Li2GaRhO4 (P2/m) by r2SCAN+D3(BJ)-ATM (remark: doubtful: it includes the strain energy of another functional's geometry) → ΔE_f -1.85 eV atom⁻¹
RbAlIn2Cl6 (R3) by HSE06 hybrid DFT → ΔE_f -1.42 eV atom⁻¹
TiCoAl2 (P4/mmm) by LAK → ΔE_f -0.41 eV atom⁻¹
ZnInGaS4 (I-4) by r2SCAN meta-GGA → ΔE_f -0.87 eV atom⁻¹